indium gallium zinc oxide (space group R3m, #160), Ba_{In} defect, modeled as ordered, 1 x 10^20 defects per cm^3 of charge -1, ignoring phonon scattering by free carriers, mean over all directions by r²SCAN + T-matrix and Boltzmann transport (remark: this method missed its lab check on dopants that give free carriers; the defect's scattering is probably a little low; the real, disordered material conducts heat much less well; probably a little high, from the phonon mesh) → relative decrease in lattice thermal conductivity κL at 300 K 18 %, 300 K thermal resistivity rise due to defects 9.4 m K/kW
3C-silicon carbide (space group F-43m, #216), W_{Si} defect, 1×10^20 uncharged defects per cm³, each with 2 unpaired electrons by HSE06 (partly with r²SCAN force constants) + T-matrix and Boltzmann transport (remark: the same calculation in r2SCAN missed its lab check; leaves out scattering by the defect's spin or reorientation; from a small supercell, whose images affect the defect strongly) → relative decrease in lattice thermal conductivity κL at 300 K 66 %, 300 K thermal resistivity rise due to defects 3.6 m K/kW